At the r2SCAN+rVV10 level, polar o-Hf<sub>0.5</sub>Zr<sub>0.5</sub>O<sub>2</sub> with 6.25% of the cations replaced by Sc and 1.56% of the O sites left vacant as compensation (ε<sub>xx</sub> = ε<sub>yy</sub> = +1% referred to the polar phase's (001) plane, this phase's own lowest-energy orientation, one SQS realization, Hf<sub>15</sub>Zr<sub>15</sub>Sc<sub>2</sub>O<sub>63</sub>) shows a volume per cation site of 33.78 Å³ and a mean in-plane stress (positive if tensile) of 2.5 GPa.

According to r2SCAN+rVV10, Al<sub>0.67</sub>Sc<sub>0.33</sub>N with 16.7% cation-site B doping in the layered-hexagonal (h-BN-type) phase, layers held planar (lattice-matched in plane to wurtzite (0001), biaxially strained by +1%, one SQS supercell (Al<sub>24</sub>Sc<sub>16</sub>B<sub>8</sub>N<sub>48</sub>)) has a volume per cation site of 21.45 Å³, a c/a ratio of 1.443 and a mean in-plane stress (positive if tensile) of -4.7 GPa.

At the r2SCAN+rVV10 level, tetragonal (P42/nmc) ZrO2 with Al on 6.25% of the cation sites, compensating vacancies on 1.56% of the O sites and uncompensated vacancies on 1.56% of the O sites (stress-free, one quasi-random Zr30Al2O62 cell) shows a volume per cation site of 33.13 Å³.

At the r2SCAN+rVV10 level, polar orthorhombic (Pca21) HfO2 with Lu on 12.5% of the cation sites and Nb on 12.5% of the cation sites (stress-free, one quasi-random Hf24Lu4Nb4O64 cell, uniform polarization reversal with oxygen crossing the cation planes, through Pbcm) shows a volume per cation site (at the transition state) of 32.57 Å³ and a computed band gap (at the transition state) of 3.41 eV.

At the r2SCAN+rVV10 level, ZrO<sub>2</sub> (Pca2₁) ((011) epitaxial film, in-plane biaxial strain 0%) shows a volume per cation site of 33.90 Å³, a mean polar displacement of the anions from their fluorite sites of 0.289 Å and a mean in-plane stress (positive if tensile) of 0.0 GPa.

At the r2SCAN+rVV10 level, polar o-ZrO<sub>2</sub> with 3.12% of the cations replaced by Ca and 1.56% of the O sites left vacant as compensation ((111) film, in-plane biaxial strain -2%, a single quasi-random Zr<sub>31</sub>CaO<sub>63</sub> configuration, best (lowest) unconstrained path found for reversing P in 32 f.u.) shows a volume per cation site (at the transition state) of 33.54 Å³ and a computed band gap (at the transition state) of 4.20 eV.